Computed values

NbSeSH in R3m, 1 + 1 superlattice | HSE06+D3(BJ) | calculated bandgap energy: 1.87 eV
TiCrAu10 in #47, superlattice, 1/1 stacking | DFT-r2SCAN | heat of formation: -0.12 eV/atom
La2AgAuIn6 in P4mm, 1 + 1 superlattice | PET-OMAD-S (machine-learned potential) | volume: 25.0 Å³ per atom
δ1-molybdenum mononitride | DFT-r2SCAN | density: 9.026 g cm⁻³ | mean nearest-neighbour (NN) spacing: 2.182 angstrom | a-axis length: 2.865 angstrom | cell parameter along the c axis: 2.845 angstrom | Mo–neighbour distance averaged over the 6 closest atoms: 2.182 angstrom; vs lab value: a = 2.87, c = 2.81 Å (Bh); MoN (hexagonal): density 9.18 g/cm³ (theoretical density)
RuPS in P21/c | DFT-r2SCAN | average electron effective mass: 1.10 m₀
PbGe5 in #11 | r²SCAN-L | mean density of states in a window of roughly ±0.4 eV centred on E_F: 0.090 states/eV per atom
Fe2RuRhPt2 in #99, superlattice, 1/1 stacking | DFT-r2SCAN (remark: not the ground state) | net magnetization: 1.20 μB/atom
AlSiSb in #156 | DFT-HSE06 | average electron effective mass: 0.14 m₀
PtPdFe3 in #107 | PBEsol+DMFT | maximum dynamically screened moment of a d shell in the paramagnetic state: 2.448 Bohr magnetons | largest unscreened (instantaneous) d-shell local moment: 2.717 Bohr magnetons
Ag2Cd2InGa in #6 | DFT-HSE06 (remark: doubtful: it relaxed to a cell whose proportions differ from the given one's by over 8%) | heat of formation: 0.00 eV/atom
CuHg2BS4 in #82 | MACE-MPA-0+D3(BJ) (machine-learned potential) | volume: 18.9 Å³ per atom
YPt2Pb in #194 | SCAN (remark: doubtful: it includes the strain energy of another functional's geometry) | heat of formation: -0.92 eV/atom
La2Rh2Pd2BiSbAs2 in P21/m, 2 + 2 superlattice | mTASK | mean density of states in a window of roughly ±0.4 eV centred on E_F: 0.363 states/eV per atom
Y8ON in #5, superlattice, 1/1 stacking | DFT-r2SCAN | heat of formation: -0.90 eV/atom
Hf2GaC in #166 | PET-MAD-S 1.6 (machine-learned potential) | Hill shear modulus: 95.16 GPa | Young's modulus (Voigt–Reuss–Hill average): 231.8 GPa | stiffness matrix element C11: 297.2 GPa | stiffness matrix element C12: 65.47 GPa | stiffness matrix element C13: 48.43 GPa | stiffness matrix element C33: 311.9 GPa
MnNiS2 in #115 | PBEsol+DMFT | maximum dynamically screened moment of a d shell in the paramagnetic state: 1.111 Bohr magnetons | largest unscreened (instantaneous) d-shell local moment: 2.344 Bohr magnetons | effective mass enhancement: 1.863
D023 TiAl3 in I4/mmm | DFT-PBEsol | volume: 15.5 Å³ per atom
MoW in #129, superlattice, 2/2 stacking | TPSS | mean density of states in a window of roughly ±0.4 eV centred on E_F: 0.580 states/eV per atom
TiPt2Se6 in R-3 | rev-vdW-DF2 | mean density of states in a window of roughly ±0.4 eV centred on E_F: 0.577 states/eV per atom
AuInGeSe2S2 in C2, 1 + 1 superlattice | SevenNet-l3i5 (machine-learned potential) | heat of formation: -0.28 eV/atom
PdRu in #187, superlattice, 3/3 stacking | DFT-r2SCAN | calculated bandgap energy: 0.00 eV
MgSiAsP in #24, superlattice, 1/1 stacking | DFT-PBEsol | volume: 22.0 Å³ per atom
WPt2Co in #40 | optPBE-vdW | mean density of states in a window of roughly ±0.4 eV centred on E_F: 0.831 states/eV per atom | spin polarization near E_F: -16.96 % | largest single-site spin moment (m_max): 0.785 Bohr magnetons
AgNiIn2 in #187 | WC | mean density of states in a window of roughly ±0.4 eV centred on E_F: 0.511 states/eV per atom